| Compound | Symmetry | System | Method | Remark | Result |
|---|---|---|---|---|---|
| alpha-WP₂ | - | uniaxial strain ∥ [001]: +2.4% | SCAN | - | mean density of states in a window of roughly ±0.2 eV centred on EF 0.222 states/eV per atom |
| Hf₄N₄Cl₃Br | - | 2D sheet | DFT-PBEsol | doubtful | E_vac − E_CBM 4.12 eV |
| ZnNiSb₂ (zinc nickel antimonide) | P3̄m1, trigonal | - | DFT-PBE | - | computed bandgap energy 0.00 eV |
| IrPt intermetallic | P4/mmm, tetragonal | - | DFT-r2SCAN | - | softest optical mode frequency at q = 0 (negative if unstable) 138.8 cm-1 |
| TiNbCo₄ intermetallic | Pmma, orthorhombic | under biaxial strain of +0.8% in the (010) plane | DFT-PBEsol | - | distance from Nb to its farthest first-shell neighbor 2.910 angstrom; out-of-plane strain normal to (010) -0.548 % |
| Hg3S2Se | P3m1 | at 2 GPa | DFT-PBE | without LO-TO splitting | maximum zone-center phonon frequency (no LO-TO splitting) 267 cm-1 |
| SnSiGe₂O₈ | P2/m, monoclinic | - | HSE06@PBE | - | computed bandgap energy 3.21 eV |
| NaCr₂O₄ (sodium chromium oxide) | I4₁/amd, tetragonal | at the lattice parameters of NaMo₂O₄ | DFT-PBE | doubtful: the average over energy may be far from the value at the Fermi level itself, and can even change the other way | mean density of states in a window of roughly ±0.4 eV centred on EF 0.544 states/eV per atom |